DFT results

The reaction SiH2(g) + Cl* → SiH2Cl* (insertion in a surface bond) at a surface Si atom on Si(110):Cl (1.25 nm² cell) was studied in HSE06-D3(BJ)//r²SCAN+rVV10 with a CCSD(T) cluster correction (remark: not checked against measurements; a structure isn't fully relaxed; includes the strain of a crowded layer), where its reactant adsorption energy (negative if bound) equals -0.35 eV and its reaction energy from separated reactants to product equals -2.47 eV. Within ωB97M-V//ωB97X-D3(BJ), the gas-phase dissociative electron attachment e⁻ + TaCl4(NMe2) → TaCl4⁻ + NMe2 (remark: not checked against measurements; a ground state's spin is unsure) is found to have a thermochemical threshold at 0 K of 1.22 eV. interstitial Fe inside the layer in free-standing monolayer 2H-MoS2 was studied in HSE (remark: a further charge may be stable), where its upper end of the range of stable charges equals 1 e and its most negative thermodynamically stable charge equals 0.00 e. Within rev-vdW-DF2, the reaction CH3CH2C(O)CHCHCHC* + O* → CH3CH2C(O)CHCCHC* + OH* on Ru(0001) (remark: this method missed its lab check) is found to have an ETS − EIS, with the reactants adsorbed separately as the initial state of 1.54 eV. Within ωB97M-V//PBE0-D3(BJ), the gas-phase reaction InEt3 + HF → InEt2F + C2H6 (remark: not checked against measurements; the reactants first form a complex; the barrier from the reactants' complex may be much higher) is found to have a one-step barrier height in enthalpy at 298 K with respect to the free reactants of -5.3 kJ/mol, a one-step Gibbs activation energy at 298 K and 1 bar with respect to the free reactants of 39 kJ/mol, a one-step Gibbs activation energy at 500 K and 1 bar with respect to the free reactants of 69 kJ/mol and a one-step Gibbs activation energy at 700 K and 1 bar with respect to the free reactants of 99 kJ/mol. Within r²SCAN+rVV10, the reaction O-H* + HfCl4 → O-HfCl3* + HCl at a full inhibitor layer of (dimethylamino)trimethylsilane (bound by SiMe3(NMe2) + H* → SiC3H9* + C2H7N; 3.4 per nm²), less one molecule per cell, on a-TiO₂ (4.1 OH/nm²) (1.46 nm² cell) (remark: not checked against measurements; one patch of a glass that a learned potential made) is found to have a transition-state level, with the zero of energy at the separated reactants of -0.87 eV, an activation energy from the adsorbed state of 0.95 eV, an ETS(inhibited) − ETS(uninhibited), each at its best site of 0.60 eV, a final-state energy with products adsorbed, relative to reactants at infinite separation of -1.06 eV and a reaction energy between isolated reactants and isolated products of -0.79 eV. Within LAK on r²SCAN geometries, a Ga atom (bonded to 4 O at 1.82 to 1.89 Å) (the higher in coupling of 2 such) in low-density amorphous InGaZnO₄ (5.53 g/cm³) (defect-free, quenched sample 6) (remark: such values missed their lab check; a learned potential made the glass) is found to have a ⁷¹Ga quadrupole coupling C_Q (eQV_zz/h) of 13.9 MHz. P on Si's site in Si2CN4 (Aea2) was studied in DD-RSH-CAM (remark: this method missed its lab check), where its (+1/−1) CTL above the VBM equals 4.85 eV and its (+1/−1) CTL below the CBM equals 2.62 eV. Within r²SCAN, Bi_i in amorphous Al₂O₃ (charge +3, mean over cells' lowest sites) (remark: a learned potential made the glass) is found to have a Bader partial charge of bismuth of 1.98 e and a net spin moment of 0 Bohr magnetons. Within HSE, O-deficient site (V_O) with added N close to the a-Al₂O₃/a-InGaZnO₄ interface (1.5 Å into the amorphous InGaZnO4 from interface 1) (remark: one site in one model; this method missed its lab check) is found to have an isotropic 14N hyperfine parameter at the most spin-polarized atom in charge state +3 of 22.9 MHz. Within scalar-relativistic LDA, a single gas-phase pair of neutral Ge and Ru atoms (lowest electronic state found, relative to the separate atoms) (remark: not checked against measurements) is found to have a V(r = 0.7 Å) of 631.4 eV, a V(r = 0.8 Å) of 380.4 eV, a V(r = 0.9 Å) of 236.8 eV, a V(r = 1 Å) of 148.4 eV, a V(r = 1.1 Å) of 92.38 eV and a V(r = 1.2 Å) of 56.37 eV. Within scalar-relativistic PBE0, a single gas-phase pair of neutral Cr and Tc atoms (lowest electronic state found, relative to the separate atoms) (remark: not checked against measurements) is found to have a V(r = 1.2 Å) of 30.75 eV, a V(r = 1.3 Å) of 16.16 eV, a V(r = 1.4 Å) of 7.764 eV, a V(r = 1.5 Å) of 3.240 eV, a V(r = 1.6 Å) of 0.913 eV and a V(r = 1.8 Å) of -0.769 eV. O₂ on hydroxylated rutile SnO₂(110) (4.7 terminal OH, 4.7 bridging OH per nm²) (coverage 0.78 per nm², intact) was studied in r²SCAN+rVV10, where its shortest nonbonded O···H distance between adsorbate O and surface H equals 2.52 angstrom and its largest O-O bond length change upon adsorption equals 0.000 angstrom. Within ωB97X-D3(BJ), gaseous Cu(OH)2⁺ (triplet, cation of: dihydroxocopper) is found to have an E_ZPE of 0.629 eV, a harmonic wavenumber of the lowest-frequency vibration of 99 cm-1 and a highest harmonic frequency ω_max of 3717 cm-1. An O atom (bonded to 3 In at 2.07 to 2.12 Å) in amorphous In-Ga oxide (In:Ga = 3:1) (defect-free, quenched sample 3) was studied in HSE06 on r²SCAN geometries (remark: such values missed their lab check; a learned potential made the glass), where its C_Q(¹⁷O) equals 4.33 MHz. Within HSE06 (partly with r²SCAN force constants) + T-matrix and Boltzmann transport, the iron interstitial in beta-Si₃N₄ (charge +1, 3 unpaired electrons, no free-carrier scattering, 1e20 defects/cm³, 300 K, relaxation-time approximation) (remark: the same calculation in r2SCAN missed its lab check on dopants that give free carriers; the defect's scattering is probably a little low; leaves out scattering by the defect's spin or reorientation; this method makes the pure crystal's conductivity far too high) is found to have a vibrational frequency below which modes carry 50% of the phonon heat flux of 6.2 THz and a phonon MFP at 50% thermal conductivity accumulation of 120 nm. Within rev-vdW-DF2, InCl₃ on an initially clean (110) surface of NiAl (coverage 1.08 per nm², intact) (remark: the same calculation in r2SCAN+rVV10 missed its lab check; counts from the monomer, though the vapour can be largely dimers) is found to have an adsorption energy (negative if bound) of -2.44 eV. Within PBEsol on r²SCAN geometries, one impact of a neutral 5 eV H atom on clean W(110) surface (incident along the normal, aimed at a point 0.1 Å from the highest W atom, on a line that passes 0.10 Å from W at the top and 1.48 Å from W 2.1 Å below the top, slab at 0 K, at the moment of the greatest force on the projectile) (remark: not checked against measurements; one trajectory, not a mean; leaves out the loss to the electrons, which may be larger) is found to have a relative potential energy (reference: substrate at rest, projectile far from the surface) of 4.95 eV. Within r²SCAN+rVV10, adsorption structure of CF₂ on bare, non-hydroxylated α-Al₂O₃(0001) (coverage 0.73 per nm², intact) (remark: not checked against measurements; at best metastable, as a reacted form is lower in r2SCAN+rVV10) is found to have an adsorption energy (negative if bound) of -1.40 eV. Within HSE06//r²SCAN+rVV10, initially bare a-HfO₂ with 15.1 HCl adsorbed per nm² (1.20 nm² cell) (remark: a rebuilt layer, which a real surface needn't reach; one patch of a glass that a learned potential made) is found to have a vacuum level offset between the modified and unmodified surfaces (modified minus unmodified), referenced to the bulk-like region of the slab of 1.15 eV. Within HSE06 on r²SCAN+rVV10 geometries, B3-type GaN with cation-site occupancies of 16.7% Zn and 16.7% Si (stress-free, one quasi-random Ga32Zn8Si8N48 cell) (remark: not checked against measurements) is found to have a ΔE relative to wurtzite of -11.4 meV per formula unit. BaRhIn2 (Cmcm) (r2SCAN structure, axes a < c < b) was studied in LAK + Boltzmann transport with a constant mean free path (remark: the same calculation in r2SCAN missed its lab check), where its effective carrier density derived from the magnitude of the averaged Hall coefficient at 295 K equals 12.4 ×10²² cm⁻³ and its μ_Hall/ℓ (T = 295 K, MFP ℓ in nm) equals 0.245 cm²/(V s). brookite TiO₂ alloyed with Si on the Ti sublattice (1 Si per 16 formula units) (stress-free) was studied in r²SCAN+rVV10 (remark: this method missed its lab check; these methods wrongly put other TiO2 phases below rutile; the brookite cell's phonons weren't tested), where its E_rel (rutile reference) equals -10.1 meV per formula unit. the reaction Al(acac)* → Al* + acac* on Rh(111) (acac: acetylacetonate) was studied in optB88-vdW//rev-vdW-DF2 (remark: the same calculation in rev-vdW-DF2 missed its lab check), where its Ea from the adsorbed reactant equals 1.78 eV.